tetragonal ZrNi6Sn (P4/mmm) / r²SCAN / unscreened Drude plasma frequency ħω_p: 2.68 eV / minimum unscreened plasma energy over polarizations: 2.60 eV / lowest plasmon frequency: 15.39 eV / negative of the ratio of the real to the imaginary part of the permittivity at 633 nm: 0.52 / solar energy absorption of an opaque layer: 38 % / T_lum (film thickness 10 nm): 22 %
triclinic GaAlBi (P-1) / r²SCAN / unscreened Drude plasma frequency ħω_p: 6.38 eV / minimum unscreened plasma energy over polarizations: 4.90 eV / lowest plasmon frequency: 13.72 eV / negative of the ratio of the real to the imaginary part of the permittivity at 633 nm: 0.68 / solar energy absorption of an opaque layer: 25 % / T_lum (film thickness 10 nm): 12 %
Sr2Ni2Ga3 (C2/m) / r²SCAN / unscreened Drude plasma frequency ħω_p: 3.71 eV / minimum unscreened plasma energy over polarizations: 2.98 eV / lowest plasmon frequency: 12.41 eV / solar energy absorption of an opaque layer: 45 % / T_lum (film thickness 10 nm): 30 % / width of the photon-energy range with hyperbolic dispersion: 0.00 eV
monoclinic Ni8Ga2Si (C2/m) / r²SCAN / unscreened Drude plasma frequency ħω_p: 4.43 eV / minimum unscreened plasma energy over polarizations: 4.02 eV / lowest plasmon frequency: 18.31 eV / negative of the ratio of the real to the imaginary part of the permittivity at 633 nm: 0.52 / solar energy absorption of an opaque layer: 36 % / T_lum (film thickness 10 nm): 29 %
tetragonal ZrTi2Ru (P4/mmm) / r²SCAN / unscreened Drude plasma frequency ħω_p: 4.39 eV / minimum unscreened plasma energy over polarizations: 3.67 eV / lowest plasmon frequency: 9.96 eV / solar energy absorption of an opaque layer: 40 % / T_lum (film thickness 10 nm): 17 % / width of the photon-energy range with hyperbolic dispersion: 0.00 eV
Sc2RuIn (P4/mmm) / r²SCAN / unscreened Drude plasma frequency ħω_p: 4.34 eV / minimum unscreened plasma energy over polarizations: 3.74 eV / lowest plasmon frequency: 12.51 eV / solar energy absorption of an opaque layer: 46 % / T_lum (film thickness 10 nm): 23 % / width of the photon-energy range with hyperbolic dispersion: 0.00 eV
Ga3Al2 (P-1) / r²SCAN / unscreened Drude plasma frequency ħω_p: 10.28 eV / minimum unscreened plasma energy over polarizations: 9.36 eV / lowest plasmon frequency: 14.42 eV / negative of the ratio of the real to the imaginary part of the permittivity at 633 nm: 2.9 / solar energy absorption of an opaque layer: 7 % / T_lum (film thickness 10 nm): 8 %
tetragonal Ba2Au4Ga3Al (P-4m2) / r²SCAN / unscreened Drude plasma frequency ħω_p: 4.39 eV / minimum unscreened plasma energy over polarizations: 3.69 eV / lowest plasmon frequency: 11.00 eV / negative of the ratio of the real to the imaginary part of the permittivity at 633 nm: 0.46 / solar energy absorption of an opaque layer: 35 % / T_lum (film thickness 10 nm): 25 %